DFT results

Formula	Space group	Theory	Remark	Result
ZrTi4Zn	No. 123	r²SCAN	-	reflectance at a wavelength of 450 nm 50 %; reflectance at a wavelength of 550 nm 56 %; reflectance at a wavelength of 633 nm 60 %; reflectance at a wavelength of 650 nm 61 %
C12H19O4P	No. 4	r2SCAN+SOC	-	spin splitting ΔEVB 0.00 meV; conduction-band spin splitting 0.00 meV
Cs2UI6	No. 225	r2SCAN+U	-	avg. Bader vol. (Cs) 44.1 Å3; avg. Bader vol. (U) 21.6 Å3; avg. Bader vol. (I) 54.4 Å3
Zr2SnGeTe2	P-4m2	r²SCAN	metallic, and in good metals electrons carry most of the heat	bulk modulus divided by modulus of rigidity 1.53; longitudinal wave velocity 4.76 km/s; speed of sound (transverse waves) 2.81 km/s; average speed of sound 3.11 km/s; Debye characteristic temperature 325 K; κL,min 0.71 W/(m K)
Ac3Ta2N5S2	I4/mmm	r²SCAN	-	electron occupation of the 2p subshell per nitrogen atom 4.0; occupied N 2p band centre relative to the VBM -2.76 eV; electron occupation of the 3p subshell per sulfur atom 4.5; occupied S 3p band centre relative to the VBM -2.39 eV
La(SO4)Cl	No. 14	r²SCAN	-	electron occupation of the 5d subshell per lanthanum atom 1.1; occupied La 5d band centre relative to the VBM -3.18 eV; electron occupation of the 4f subshell per lanthanum atom 0.2; occupied La 4f band centre relative to the VBM -1.87 eV; electron occupation of the 3p subshell per sulfur atom 1.2; occupied S 3p band centre relative to the VBM -6.24 eV
KLaSiS4	No. 4	r2SCAN+rVV10	-	E_form -1.71 eV per atom
Ca2GaGe2	No. 127	r²SCAN	-	ratio of absorption cross-section to particle volume for a small sphere suspended in water at wavelengths of 400 to 700 nm 15 μm²/μm³; ratio of absorption cross-section to particle volume for a small sphere suspended in water at wavelengths of 700 to 1350 nm 6.9 μm²/μm³
LaGaSe2	No. 8	r2SCAN+rVV10	-	E_above_hull 31 meV atom⁻¹; cohesion energy 4.78 eV per atom; crystallographic density Dx 6.16 g/cm3
CaInGaSn	No. 47	r²SCAN	-	(ρλ)_max (worst transport axis) 13.9 ×10⁻¹⁶ Ω m²
Sc2PtB6	No. 55	r²SCAN	-	ε2 at 3 eV excluding the intraband (Drude) term 12; ε2 at 5 eV excluding the intraband (Drude) term 8.0
Na3OsH7	No. 136	r²SCAN	-	electron occupation of the 5d subshell per osmium atom 7.3; occupied Os 5d band centre relative to the VBM -1.84 eV; electron occupation of the 1s subshell per hydrogen atom 1.3; occupied H 1s band centre relative to the VBM -3.26 eV